Calculated properties

DFT-PBE run on cobalt gold antimonide (Co15Au4Sb) in P4/mmm finished: net magnetization = 1.20 Bohr magnetons per atom
DFT (LDA) run on Mn-Fe-Pt-Pd compound MnFe2Pt4Pd5 in Pmmm, in the unit cell of MnFe2Pt4Ni5 finished: net magnetization = 0.97 Bohr magnetons per atom
DFT-PBE run on magnesium manganese iridium boride (Mg2MnIr5B2) in P4/mbm finished: net magnetization = 0.00 Bohr magnetons per atom
revPBE run on vanadium rhenium selenide (VReSe4) in P-6m2 finished: net magnetization = 0.06 Bohr magnetons per atom
optB88-vdW run on infinite-layer SrFeO2, ferromagnetic finished: net magnetization = 0.80 Bohr magnetons per atom
DFT-r2SCAN run on cobalt(II) telluride (CoTe) in P6_3/mmc, in the unit cell of CrTe finished: net magnetization = 0.94 Bohr magnetons per atom
DFT-PBEsol run on lithium manganese fluoride (Li2MnF4) in Cmmm, under biaxial strain of +2% in the (001) plane finished: net magnetization = 0.71 Bohr magnetons per atom
SCAN run on FeNbS2Te2 in P-6m2 finished: net magnetization = 0.47 Bohr magnetons per atom
DFT (LDA) run on HFeO2 in P-1, at 6 GPa finished: net magnetization = 0.00 Bohr magnetons per atom
RPBE+U run on NiCO3 in R-3c (remark: not the ground state) finished: net magnetization = 0.40 Bohr magnetons per atom
DFT-PBE run on WC-type vanadium carbide, under biaxial strain of -1% in the (0001) plane finished: net magnetization = 0.28 Bohr magnetons per atom
DFT-PBE run on Mo-Fe-Cu-Zn compound MoFeCuZn in P4mm finished: net magnetization = 0.60 Bohr magnetons per atom